Computed values

alpha-GaN, interstitial Ge atom, in the energetically most favorable arrangement on its migration route by DFT-PBEsol (remark: a rival form or path lies close; not checked against measurements) → lowest principal elastic dipole moment at charge +2 and E$_F$ = E$_v$ (positive sign: defect expands the lattice) 19.5 eV, P$_2$ (principal elastic dipole components ordered P$_1$ ≤ P$_2$ ≤ P$_3$, positive = expansive), q = +2, E$_F$ = E$_{VBM}$ 24.3 eV, maximum principal elastic dipole, charge +2, E$_F$ − E$_{VBM}$ = 0 (positive for expansion) 31.1 eV
monoclinic HfO$_2$, interstitial Co atom, in the energetically most favorable arrangement on its migration route by DFT-PBEsol (remark: a rival form or path lies close; the supercell may bias an open shell's anisotropy; not checked against measurements) → lowest eigenvalue of the elastic dipole tensor in charge state 0 (positive for lattice expansion) 2.7 eV, middle principal value of the elastic dipole tensor P$_{ij}$ at q = 0 (positive = expands the crystal) 5.0 eV, elastic dipole tensor, max. principal value (q = 0, > 0 for expansion) 12.8 eV
cubic C in Fd$\bar{3}$m, C interstitial, lowest-energy configuration for each charge state by DFT-HSE06 (remark: the spin is unsure) → lowest eigenvalue of the elastic dipole tensor in charge state 0 (positive for lattice expansion) 16.4 eV, middle principal value of the elastic dipole tensor P$_{ij}$ at q = 0 (positive = expands the crystal) 16.4 eV, elastic dipole tensor, max. principal value (q = 0, > 0 for expansion) 59.5 eV
wurtzite AlN in P63mc, N on Al's site, in its lowest form at each charge by DFT-HSE06 (remark: not checked against measurements) → lowest eigenvalue of the elastic dipole tensor in charge state 0 (positive for lattice expansion) -13.8 eV, middle principal value of the elastic dipole tensor P$_{ij}$ at q = 0 (positive = expands the crystal) -13.7 eV, elastic dipole tensor, max. principal value (q = 0, > 0 for expansion) 4.0 eV
cubic GaAs, vacancy–O defect pair (Vac$_\text{Ga}$–O$_\text{As}$), lowest-energy configuration for each charge state by DFT-r2SCAN → lowest principal elastic dipole moment at charge -2 and E$_F$ = E$_v$ (positive sign: defect expands the lattice) -16.9 eV, P$_2$ (principal elastic dipole components ordered P$_1$ ≤ P$_2$ ≤ P$_3$, positive = expansive), q = -2, E$_F$ = E$_{VBM}$ -16.9 eV, maximum principal elastic dipole, charge -2, E$_F$ − E$_{VBM}$ = 0 (positive for expansion) -8.5 eV
β-Ga$_2$O$_3$ in C2/m, substitutional Li impurity at the Ga site, lowest-energy configuration for each charge state by DD-r2SCAN (remark: not checked against measurements) → lowest principal elastic dipole moment at charge -2 and E$_F$ = E$_v$ (positive sign: defect expands the lattice) 3.3 eV, P$_2$ (principal elastic dipole components ordered P$_1$ ≤ P$_2$ ≤ P$_3$, positive = expansive), q = -2, E$_F$ = E$_{VBM}$ 3.5 eV, maximum principal elastic dipole, charge -2, E$_F$ − E$_{VBM}$ = 0 (positive for expansion) 5.5 eV
hcp Ru in P63/mmc, In on Ru's site by DFT-PBEsol (remark: this method missed its lab check) → lowest principal value of the force dipole tensor (positive when it dilates the crystal) 10.5 eV, median of the three elastic dipole tensor eigenvalues (positive when the crystal tends to expand) 10.5 eV, P$_1$ (elastic dipole principal values ordered P$_1$ ≥ P$_2$ ≥ P$_3$, positive for dilatation of the crystal) 15.7 eV
baddeleyite (ZrO$_2$), interstitial Li atom, in the energetically most favorable arrangement on its migration route by DFT-HSE06 (remark: a rival form or path lies close; not checked against measurements) → lowest principal elastic dipole moment at charge +1 and E$_F$ = E$_v$ (positive sign: defect expands the lattice) -2.1 eV, P$_2$ (principal elastic dipole components ordered P$_1$ ≤ P$_2$ ≤ P$_3$, positive = expansive), q = +1, E$_F$ = E$_{VBM}$ 3.0 eV, maximum principal elastic dipole, charge +1, E$_F$ − E$_{VBM}$ = 0 (positive for expansion) 8.2 eV
4H-SiC, interstitial Mo atom, lowest-energy configuration for each charge state by DFT-HSE06 (remark: the spin is unsure; not checked against measurements) → lowest principal elastic dipole moment at charge +2 and E$_F$ = E$_v$ (positive sign: defect expands the lattice) 8.3 eV, P$_2$ (principal elastic dipole components ordered P$_1$ ≤ P$_2$ ≤ P$_3$, positive = expansive), q = +2, E$_F$ = E$_{VBM}$ 24.8 eV, maximum principal elastic dipole, charge +2, E$_F$ − E$_{VBM}$ = 0 (positive for expansion) 29.2 eV
monoclinic HfZrO$_4$ in Pc, vacancy–vacancy defect pair (Vac$_\text{Zr}$–Vac$_\text{O}$), ordered alloy, lowest-energy configuration for each charge state by HSEsol (remark: not checked against measurements) → lowest principal elastic dipole moment at charge -4 and E$_F$ = E$_v$ (positive sign: defect expands the lattice) 2.9 eV, P$_2$ (principal elastic dipole components ordered P$_1$ ≤ P$_2$ ≤ P$_3$, positive = expansive), q = -4, E$_F$ = E$_{VBM}$ 17.2 eV, maximum principal elastic dipole, charge -4, E$_F$ − E$_{VBM}$ = 0 (positive for expansion) 18.0 eV
θ-CuAl$_2$ in I4/mcm, substitutional Rh impurity at the Al site by DFT-r2SCAN (remark: not checked against measurements) → lowest principal value of the force dipole tensor (positive when it dilates the crystal) -8.8 eV, median of the three elastic dipole tensor eigenvalues (positive when the crystal tends to expand) -1.5 eV, P$_1$ (elastic dipole principal values ordered P$_1$ ≥ P$_2$ ≥ P$_3$, positive for dilatation of the crystal) -0.1 eV
zincblende InP, vacancy–vacancy defect pair (Vac$_\text{P}$–Vac$_\text{In}$), lowest-energy configuration for each charge state by DFT-HSE06 → lowest eigenvalue of the elastic dipole tensor in charge state 0 (positive for lattice expansion) -2.6 eV, middle principal value of the elastic dipole tensor P$_{ij}$ at q = 0 (positive = expands the crystal) 0.4 eV, elastic dipole tensor, max. principal value (q = 0, > 0 for expansion) 0.4 eV